At the r2SCAN+rVV10 level, the W_n cluster (n = 3) on a clean wurtzite ZnO(10-10) slab (most stable structure that is 3D or stands on the surface) shows a minimum W–W distance within the cluster of 2.29 Å, a nearest-neighbour distance to surface O of 2.13 Å, a net Bader charge of the cluster of 1.55 e, a cluster net spin magnetic moment from Hirshfeld analysis of 0.3 μ_B and a cluster–support adhesion energy, E<sub>adh</sub> (gas-phase cluster fixed in the adsorbed geometry as reference, positive for binding) of 6.21 eV. At the r2SCAN+rVV10 level, an otherwise bare Y<sub>2</sub>O<sub>3</sub>(111) slab in the bixbyite structure carrying 0.5 adsorbed HF per nm² (surface unit cell of 1.94 nm²) shows a mean net atomic charge (Bader) before modification, surface Y that gains 1 added F neighbors of 2.18 e, a mean Bader charge of surface Y bonded to 1 added F, after modification of 2.24 e, an avg. Y-O back bond length, surface before modification, intact bonds, surface Y with 1 added F of 2.231 Å and a d<sub>bb</sub>(Y–O), mean over intact back bonds, after modification, surface Y bonded to 1 added F of 2.271 Å. According to r2SCAN on r2SCAN+rVV10 geometries, a surface Mg atom (bonded to 5 O, and to O of the adsorbate; 0.1 Å above the adsorbate-free surface's top heavy atom; one of 2 alike) beside intact adsorbed acetylacetone (enol) on clean MgO(100) (adsorbed at an areal density of 0.71/nm²) (remark: at best metastable, as a reacted form is lower) has a ground-state q<sub>Bader</sub>(Mg) of 1.69 e and a Bader charge on core-ionised Mg, counting the hole's positive charge of 2.29 e. According to TASK, an O vacancy near the interface of Al2O3 on GaN(0001) (3.1 Å into the amorphous Al2O3 from interface 1, the Ga face, (0001), of GaN against Al2O3, at a site bonded to 3 Al) (remark: one site in one model; not converged with the cell's size; a lower structure may be missing; the same calculation in HSE06 missed its lab check) has a thermodynamic charge transition level ε(+2/0) referenced to the GaN valence band maximum of 2.52 eV. At the r2SCAN level, La-doped wurtzite GaN with La on 4.17% of cation sites (stress-free, one Ga<sub>46</sub>La<sub>2</sub>N<sub>48</sub> SQS, homogeneous ferroelectric reversal along the path through the layered-hexagonal nonpolar reference) (remark: not checked against measurements) shows a switching barrier E<sub>b</sub> of 473.1 meV per formula unit, an energy offset of the reversed-polarization state from the starting state, without dopant migration of 0.0 meV per formula unit and a spontaneous polarisation along c, taken as half the switched charge of 130.3 μC cm⁻². According to r2SCAN+rVV10, Hf<sub>0.5</sub>Zr<sub>0.5</sub>O<sub>2</sub> (Pca2₁) doped with Ce at 6.25% of the cation sublattice (biaxially strained (+2%) (111) film, one Hf<sub>15</sub>Zr<sub>15</sub>Ce<sub>2</sub>O<sub>64</sub> special quasi-random supercell, monodomain state, direction 1 the long axis and direction 3 the polar axis, with P measured from fluorite) (remark: not checked against measurements) has an effective piezoelectric coefficient d<sub>33</sub>,f of a clamped film along the film normal of -1.71 pm/V. At the transition-state theory on PBE0-D3(BJ) level, the gas-phase reaction SnH3(OiPr) → SnH3(OH) + propene (remark: not checked against measurements) shows a lg(k∞/s⁻¹) at T = 200 °C of -13.5, a lg(k∞/s⁻¹) at T = 300 °C of -8.7 and a lg(k∞/s⁻¹) at T = 400 °C of -5.3. According to PW6B95-D3(BJ)//ωB97X-D3(BJ) (ωB97X-V for some structures), the gas-phase silylation WCl5 + SiHCl3 → W(SiCl3)Cl4 + HCl (remark: not checked against measurements; strong spin-orbit coupling is left out) has an enthalpic barrier at 298 K from infinitely separated reactants along the doublet reaction path of 121.2 kJ/mol. According to ωB97M-V//ωB97X-D3(BJ), the gas-phase dissociative ionization e⁻ + NbCl5(OH2) → NbCl4(OH2) + Cl⁺ + 2 e⁻ (remark: not checked against measurements) has a thermodynamic threshold (T = 0 K) of 15.70 eV. At the r2SCAN+rVV10 level, TaBr<sub>5</sub> adsorbed on the hydroxylated (0001) surface of α-Al<sub>2</sub>O<sub>3</sub>, with 15.3 bridging OH groups per nm² (intact molecule, surface coverage 0.73 nm^-2) (remark: at best metastable, as a reacted form is lower in r2SCAN+rVV10; a bond of the surface opens) shows a surface deformation energy of 2.38 eV, an E<sub>def</sub>(adsorbate) of 1.18 eV, a ΔE<sub>int</sub> of the deformed adsorbate and slab of -4.78 eV, a dispersion component of the adsorption energy from the nonlocal correlation functional of -0.57 eV, an adsorption-induced change in zero-point energy of 0.01 eV and a highest harmonic vibrational frequency of the adsorbate of 243 cm-1. According to LC-ωPBE-D3(BJ)/SMD//B3LYP-D4, aqueous Si-O scission with F⁻ as the etching species (Si(OSiH<sub>3</sub>)F<sub>2</sub>-OSiH<sub>3</sub> cluster for SiO<sub>2</sub>) (3 additional explicit water molecules, 1 M etchant, associative mechanism) (remark: this method missed its lab check) has a G<sub>rel</sub> of the 4th TS (Si–O bond-breaking step, 25 °C, separated reactants as reference) of 42.5 kJ/mol and a relative free energy of the product complex (PC) at 25 °C, with the sum of the isolated reactants set to zero of 8.6 kJ/mol. According to r2SCAN+rVV10, a single Mo adatom on Ru(0001) with Pd in a quarter of its top layer (remark: this method missed its lab check on metal adatoms; the added element's arrangement is assumed) has an energy change on adsorbing an isolated atom on the surface (negative if bound) of -5.138 eV.